First-principles data

derived from HSE06, and from the study of self-trapping (r²SCAN, with the carrier's self-interaction removed), with any spin-orbit correction predicts that Mg₃N₂ (space group Ia3̄, cubic) has a theoretical separation of the self-trapped hole level from the CBM (any SOC correction included in the gap) of 2.14 eV. derived from HSE06, and from the study of self-trapping (r²SCAN, with the carrier's self-interaction removed), with any spin-orbit correction gives beta-SrCN₂ a theoretical separation of the self-trapped hole level from the CBM (any SOC correction included in the gap) of 3.22 eV. derived from HSE06, and from the study of self-trapping (r²SCAN+rVV10, with the carrier's self-interaction removed), with any spin-orbit correction gives BaNd₂ZnO₅ (space group I4/mcm, tetragonal) (remark: 4f levels left out) a theoretical separation of the self-trapped hole level from the CBM (any SOC correction included in the gap) of 3.30 eV. derived from HSE06, and from the study of self-trapping (r²SCAN, with the carrier's self-interaction removed), with any spin-orbit correction gives Ca₅Ga₆O₁₄ (space group Cmc2₁, orthorhombic) a theoretical separation of the self-trapped hole level from the CBM (any SOC correction included in the gap) of 2.39 eV. derived from HSE06, and from the study of self-trapping (r²SCAN+rVV10, with the carrier's self-interaction removed), with any spin-orbit correction predicts that Ca₂PbO₄ (space group Pbam, orthorhombic) has a theoretical separation of the self-trapped hole level from the CBM (any SOC correction included in the gap) of 2.14 eV. derived from HSE06, and from the study of self-trapping (r²SCAN, with the carrier's self-interaction removed), with any spin-orbit correction gives BaGaAlO4 (space group C2) a theoretical separation of the self-trapped hole level from the CBM (any SOC correction included in the gap) of 3.07 eV. derived from HSE06, and from the study of self-trapping (r²SCAN+rVV10, with the carrier's self-interaction removed), with any spin-orbit correction gives SrMo₂O₅(SeO₃)₂ (space group P1̄, triclinic) a theoretical separation of the self-trapped hole level from the CBM (any SOC correction included in the gap) of 2.37 eV. derived from HSE06, and from the study of self-trapping (r²SCAN, with the carrier's self-interaction removed), with any spin-orbit correction predicts that BaSr2O3 (space group P-3m1) has a theoretical separation of the self-trapped hole level from the CBM (any SOC correction included in the gap) of 2.75 eV.